We ran r2SCAN + SOC on the magnesium aluminum tantalum nitride Mg₂AlTaN₄ (Pmn2₁) and found that its valence-band spin splitting is 0.00 meV and its spin splitting ΔCB is 160 meV.

We ran r2SCAN + SOC on Cs₂Th(AsO₄)₂ (I4₁/amd) and found that its valence-band spin splitting is 0.00 meV, its linear-in-k valence-band spin-splitting parameter is 0.00 eV Å, its spin splitting ΔCB is 0.00 meV and its conduction-band spin-splitting coefficient α is 0.00 eV Å.

When K14Ba2O9 (P-3) is calculated with r2SCAN + SOC, the valence-band spin splitting is 0.00 meV, the linear-in-k valence-band spin-splitting parameter is 0.00 eV Å, the spin splitting ΔCB is 0.00 meV and the conduction-band spin-splitting coefficient α is 0.00 eV Å.

When GaTeI₇ (Pc) is calculated with r2SCAN + SOC, the valence-band spin splitting is 56 meV, the linear-in-k valence-band spin-splitting parameter is 0.42 eV Å and the spin splitting ΔCB is 72 meV.

We ran r2SCAN + SOC on PbBiSbO6 (P-31c) and found that its valence-band spin splitting is 0.00 meV, its linear-in-k valence-band spin-splitting parameter is 0.00 eV Å, its spin splitting ΔCB is 0.00 meV and its conduction-band spin-splitting coefficient α is 0.00 eV Å.

When Ca₄P₂Se (Fd3̄m) is calculated with r2SCAN + SOC, the valence-band spin splitting is 0.00 meV, the linear-in-k valence-band spin-splitting parameter is 0.00 eV Å, the spin splitting ΔCB is 0.00 meV and the conduction-band spin-splitting coefficient α is 0.00 eV Å.

When K₂CeSi₃O₉ (P6₃/m) is calculated with r2SCAN + SOC, the valence-band spin splitting is 0.00 meV, the linear-in-k valence-band spin-splitting parameter is 0.00 eV Å, the spin splitting ΔCB is 0.00 meV and the conduction-band spin-splitting coefficient α is 0.00 eV Å.

We ran r2SCAN + SOC on the sodium lithium thorium bromide NaLiThBr₆ (P3̄1c) and found that its valence-band spin splitting is 0.00 meV, its linear-in-k valence-band spin-splitting parameter is 0.00 eV Å, its spin splitting ΔCB is 0.00 meV and its conduction-band spin-splitting coefficient α is 0.00 eV Å.

We ran r2SCAN + SOC on LiCa2AtO6 (R-3) and found that its valence-band spin splitting is 0.00 meV, its linear-in-k valence-band spin-splitting parameter is 0.00 eV Å, its spin splitting ΔCB is 0.00 meV and its conduction-band spin-splitting coefficient α is 0.00 eV Å.

When K2TiW3O12 (R-3m) is calculated with r2SCAN + SOC, the valence-band spin splitting is 0.00 meV, the linear-in-k valence-band spin-splitting parameter is 0.00 eV Å, the spin splitting ΔCB is 0.00 meV and the conduction-band spin-splitting coefficient α is 0.00 eV Å.

We ran r2SCAN + SOC on ordered AgTe₀.₅SeS₀.₅ (Cc) and found that its valence-band spin splitting is 29 meV and its spin splitting ΔCB is 54 meV.

We ran r2SCAN + SOC on K-form P₄N₄Cl₈ and found that its valence-band spin splitting is 0.00 meV, its linear-in-k valence-band spin-splitting parameter is 0.00 eV Å, its spin splitting ΔCB is 0.00 meV and its conduction-band spin-splitting coefficient α is 0.00 eV Å.

When the lithium chromium oxide Li₂CrO₄ (R3̄) is calculated with r2SCAN + SOC, the valence-band spin splitting is 0.00 meV, the linear-in-k valence-band spin-splitting parameter is 0.00 eV Å, the spin splitting ΔCB is 0.00 meV and the conduction-band spin-splitting coefficient α is 0.00 eV Å.

We ran r2SCAN + SOC on the calcium lanthanum nitride Ca₃La₂N₄ (C2/m) and found that its valence-band spin splitting is 0.00 meV, its linear-in-k valence-band spin-splitting parameter is 0.00 eV Å, its spin splitting ΔCB is 0.00 meV and its conduction-band spin-splitting coefficient α is 0.00 eV Å.

We ran r2SCAN + SOC on Na₃Y₃(BO₃)₄ (P6₃mc) and found that its valence-band spin splitting is 0.00 meV and its spin splitting ΔCB is 0.00 meV.

When the cesium gallium hafnium chloride CsGaHfCl₆ (P3̄1c) is calculated with r2SCAN + SOC, the valence-band spin splitting is 0.00 meV, the linear-in-k valence-band spin-splitting parameter is 0.00 eV Å, the spin splitting ΔCB is 0.00 meV and the conduction-band spin-splitting coefficient α is 0.00 eV Å.

When Cs₂CeS₂Cl₂ (I4/mmm) is calculated with r2SCAN + SOC, the valence-band spin splitting is 0.00 meV, the linear-in-k valence-band spin-splitting parameter is 0.00 eV Å, the spin splitting ΔCB is 0.00 meV and the conduction-band spin-splitting coefficient α is 0.00 eV Å.

When PbBi₆O₄(PO₄)₄ (P1̄) is calculated with r2SCAN + SOC, the valence-band spin splitting is 0.00 meV, the linear-in-k valence-band spin-splitting parameter is 0.00 eV Å, the spin splitting ΔCB is 0.00 meV and the conduction-band spin-splitting coefficient α is 0.00 eV Å.

When C₁₈H₈S₆ (P2₁/c) is calculated with r2SCAN + SOC, the valence-band spin splitting is 0.00 meV, the linear-in-k valence-band spin-splitting parameter is 0.00 eV Å, the spin splitting ΔCB is 0.00 meV and the conduction-band spin-splitting coefficient α is 0.00 eV Å.

We ran r2SCAN + SOC on the lead protactinium oxide Pb₂Pa₂O₇ (Cmmm) and found that its valence-band spin splitting is 0.00 meV, its linear-in-k valence-band spin-splitting parameter is 0.00 eV Å, its spin splitting ΔCB is 0.00 meV and its conduction-band spin-splitting coefficient α is 0.00 eV Å.

We ran r2SCAN + SOC on the magnesium gallium sulfide Mg₂Ga₂S₅ (P3̄m1) and found that its valence-band spin splitting is 0.00 meV, its linear-in-k valence-band spin-splitting parameter is 0.00 eV Å, its spin splitting ΔCB is 0.00 meV and its conduction-band spin-splitting coefficient α is 0.00 eV Å.

We ran r2SCAN + SOC on the barium palladium oxide BaPdO₂ (Cmcm) and found that its valence-band spin splitting is 0.00 meV, its linear-in-k valence-band spin-splitting parameter is 0.00 eV Å, its spin splitting ΔCB is 0.00 meV and its conduction-band spin-splitting coefficient α is 0.00 eV Å.

When Sr2BiSbO6 (C2/m) is calculated with r2SCAN + SOC, the valence-band spin splitting is 0.00 meV, the linear-in-k valence-band spin-splitting parameter is 0.00 eV Å, the spin splitting ΔCB is 0.00 meV and the conduction-band spin-splitting coefficient α is 0.00 eV Å.

When ordered Cs₀.₅Rb₀.₅ZnAs (P3̄m1) is calculated with r2SCAN + SOC, the valence-band spin splitting is 0.00 meV, the linear-in-k valence-band spin-splitting parameter is 0.00 eV Å, the spin splitting ΔCB is 0.00 meV and the conduction-band spin-splitting coefficient α is 0.00 eV Å.

We ran r2SCAN + SOC on NaInOS (Pmc2₁) and found that its valence-band spin splitting is 0.00 meV and its spin splitting ΔCB is 0.00 meV.

We ran r2SCAN + SOC on ordered Mg₀.₂Zn₀.₈Te (P3m1) and found that its valence-band spin splitting is 0.00 meV, its spin splitting ΔCB is 0.00 meV and its conduction-band spin-splitting coefficient α is 0.17 eV Å.

We ran r2SCAN + SOC on TlMgInCl6 (P-31c) and found that its valence-band spin splitting is 0.00 meV, its linear-in-k valence-band spin-splitting parameter is 0.00 eV Å, its spin splitting ΔCB is 0.00 meV and its conduction-band spin-splitting coefficient α is 0.00 eV Å.

When (NH3OH)2SiF6·2H2O (C2/c) is calculated with r2SCAN + SOC, the valence-band spin splitting is 0.00 meV, the linear-in-k valence-band spin-splitting parameter is 0.00 eV Å, the spin splitting ΔCB is 0.00 meV and the conduction-band spin-splitting coefficient α is 0.00 eV Å.

When Rb₆InP₃S₁₄ (C2/c) is calculated with r2SCAN + SOC, the valence-band spin splitting is 0.00 meV, the linear-in-k valence-band spin-splitting parameter is 0.00 eV Å, the spin splitting ΔCB is 0.00 meV and the conduction-band spin-splitting coefficient α is 0.00 eV Å.

We ran r2SCAN + SOC on BeBrF (P21/c) and found that its valence-band spin splitting is 0.00 meV, its linear-in-k valence-band spin-splitting parameter is 0.00 eV Å, its spin splitting ΔCB is 0.00 meV and its conduction-band spin-splitting coefficient α is 0.00 eV Å.

We ran r2SCAN + SOC on Rb2UAs2S6 (C2/m) and found that its valence-band spin splitting is 0.00 meV, its linear-in-k valence-band spin-splitting parameter is 0.00 eV Å, its spin splitting ΔCB is 0.00 meV and its conduction-band spin-splitting coefficient α is 0.00 eV Å.

When Ra₂La₂MgTi₃O₁₂ (R3̄m) is calculated with r2SCAN + SOC, the valence-band spin splitting is 0.00 meV, the linear-in-k valence-band spin-splitting parameter is 0.00 eV Å, the spin splitting ΔCB is 0.00 meV and the conduction-band spin-splitting coefficient α is 0.00 eV Å.